- CH2CHCHCH on the mixed nitrogen/titanium-terminated TiN (100) surface: rev-vdW-DF2 nearest surface Ti distance from adsorbate C 2.18 Å, longest carbon-hydrogen bond length in the adsorbate 1.10 Å, longest C-C bond length in the adsorbate 1.46 Å
- AlMe3 adsorbed on bare anatase TiO2(001), coverage 0.78 per nm², intact: r²SCAN+rVV10 (remark: the real surface's reconstruction is left out; at best metastable, as a reacted form is lower in r2SCAN+rVV10; a bond of the surface opens) minimum C-Ti distance between adsorbate C and surface Ti 2.15 Å, minimum Al-O distance between adsorbate Al and surface O 1.77 Å, largest change in Al-C bond length on adsorption 0.318 Å
- C2H4 on the bare (001) surface of TiSi2 in the C54 structure, associative (non-dissociative) adsorption at 0.64 nm⁻²: r²SCAN+rVV10 (remark: the thin slab distorts; the surface is metastable, as it has a lower form) minimum C-Ti distance between adsorbate C and surface Ti 2.74 Å, minimum C-Si distance between adsorbate C and surface Si 1.96 Å, largest change in d(C–C) from the free to the adsorbed molecule 0.193 Å, largest change in C-H bond length on adsorption 0.037 Å
- cyclo[CH2CHCHCHCHCH] adsorbed on Si-terminated TiSi(210) (axes b < c < a): rev-vdW-DF2 nearest surface Ti distance from adsorbate C 2.30 Å, nearest surface Si distance from adsorbate C 1.91 Å, longest C-C bond length in the adsorbate 1.53 Å
- GaEt3 adsorbed on bare Ti(0001), coverage 0.84 per nm², intact: rev-vdW-DF2 (remark: the program warned about an electronic state; at best metastable, as a reacted form is lower in r2SCAN+rVV10) minimum C-Ti distance between adsorbate C and surface Ti 2.08 Å